Formula & Case & Functional & Remark & Isotropic ²⁹Si hyperfine parameter A$_{iso}$ [MHz] & ²⁹Si anisotropic hyperfine parameter b (with A∥ = a + 2b) [MHz] \\
\hline
4H-SiC & C–B complex ($\mathrm{C_{Si}}$–$\mathrm{B_{Si}}$), 4H polytype, charge 0, spin 1/2, on the quasi-cubic site of Si and the quasi-cubic site of Si, about C1 symmetry, nucleus: Si with 4 C at 1.88 to 1.92 Å, 4.31 Å from the atom with the most spin & PBEsol on HSE06 geometries & the isotropic part lacks core polarization & -16.0 & -2.62 \\